| Formula | Symmetry | System | Functional | Result |
|---|---|---|---|---|
| MnAu2O4 | I41/a | - | r2SCAN+U | largest atomic magnetic moment 4.30 μ_B; μ_0M_s 0.00 T; energy gain of the FM state over the most stable alternative spin configuration -8 meV per magnetic atom |
| K2Sr2Ir2O9 | P-3m1 | - | r2SCAN | cell volume per atom 14.3 Å3/atom |
| LiScS2 | Pm | - | r2SCAN | theoretical density 2.69 g/cm^3; ΔE vs. competing phases 29 meV per atom; cohesion energy 4.87 eV atom⁻¹ |
| KTl | R-3 | no spin | r2SCAN | theoretical density 4.73 g/cm^3; cohesion energy 1.56 eV atom⁻¹; N(EF) 0.431 per eV per atom |
| ZrTiS2 | P-6m2 | - | r2SCAN | theoretical density 5.14 g/cm^3; ΔE vs. competing phases 22 meV per atom; cohesion energy 5.80 eV atom⁻¹; N(EF) 0.12 per eV per atom |
| Y2Tl3 | Fdd2 | no spin | r2SCAN | formation energy -0.41 eV atom⁻¹ |
| lithium gallium hydride | I41/a | - | r2SCAN | computed band gap 4.22 eV |
| SBr2 | P21 | - | r2SCAN+D4 | formation energy 0.06 eV atom⁻¹ |
| CrOF2 | Cc | - | r2SCAN+U | computed lowest direct bandgap 0.34 eV |
| KCo3O4 | Pmn21 | - | r2SCAN+U | magnetic moment per atom 0.25 μB/atom |
| ZnCr2TcO6 | R3 | - | r2SCAN+U | theoretical density 5.89 g/cm^3; ΔE vs. competing phases 93 meV per atom |
| La5Sn3 | P63/mcm | - | PBE | cell volume per atom 34.5 Å3/atom |